First-principles data

HSE06 on r2SCAN geometries predicts that an O atom (bonded to 1 In, 1 Ga and 1 Zn at 1.84 to 2.05 Å) in amorphous InGaZnO$_{4}$ cooled from the melt at 270 K/ps (defect-free, quenched sample 8) (remark: such values missed their lab check; a learned potential made the glass) has a C_Q(¹⁷O) of 3.44 MHz.